We ran r2SCAN+rVV10 with HSE06 band edges on the marcasite-type OsSb$_2$(101)/cubic BeS(100) heterojunction and found that its valence band offset ΔE$_v$ (positive if lower in BeS) is 1.68 eV and its conduction band offset ΔE$_c$ (positive if lower in BeS) is -1.51 eV.

When a face-centered cubic Rh(110)/orthorhombic ZnSiN$_2$(010) Schottky contact is calculated with r2SCAN+rVV10 with HSE06 band edges (remark: this method failed a lab check: a barrier's change between two metals on one substrate), the Schottky barrier Φ$_n$ is 2.63 eV and the Schottky barrier Φ$_p$ is 2.25 eV.

When rhombohedral AgInO$_2$(01$\bar{1}$2)/cubic RbCl(100) is calculated with r2SCAN+rVV10, the ideal work of separation is 0.48 J/m2, the shortest nearest-neighbour distance across the interface is 2.71 Å and the interface dipole potential is 1.21 eV.

We ran r2SCAN meta-GGA on the largely disordered Hf$_3$Ir/ZrO$_2$ interface, with 4.5 O/nm² at the interface (remark: a learned potential made the glass; this method failed its lab check) and found that its effective metal work function is 3.541 eV.

When the orthorhombic Bi$_2$TeO$_6$(010)/orthorhombic perovskite CaMnO$_3$(010) heterojunction is calculated with r2SCAN+rVV10 with HSE06 band edges, the valence band offset ΔE$_v$ (positive if lower in CaMnO$_3$) is 0.54 eV and the conduction band offset ΔE$_c$ (positive if lower in CaMnO$_3$) is 1.60 eV.

We ran r2SCAN+rVV10 with HSE06 band edges on the cubic CsPbF$_3$(100)/tetragonal Ba$_2$ZrO$_4$(001) heterojunction and found that its valence band offset ΔE$_v$ (positive if lower in Ba$_2$ZrO$_4$) is 1.29 eV.

When Mn5Si3-type Y$_5$Si$_3$(10$\bar{1}$0)/cubic TiN(100) is calculated with r2SCAN+rVV10, the ideal work of separation is 1.68 J/m2, the shortest nearest-neighbour distance across the interface is 2.31 Å and the junction contact potential is 0.18 eV.

We ran a dielectric-dependent hybrid+SOC on the LaAl$_{0.5}$Y$_{0.5}$O$_3$/BaHf$_{0.25}$Ti$_{0.75}$O$_3$ heterojunction, (001) orientation, at the in-plane lattice constant of BaHf$_{0.25}$Ti$_{0.75}$O$_3$ and found that its valence band offset ΔE$_v$ (positive if lower in BaHf$_{0.25}$Ti$_{0.75}$O$_3$) is -0.077 eV, its calculated bandgap of LaAl$_{0.5}$Y$_{0.5}$O$_3$ is 6.708 eV and its calculated bandgap of BaHf$_{0.25}$Ti$_{0.75}$O$_3$ is 3.423 eV.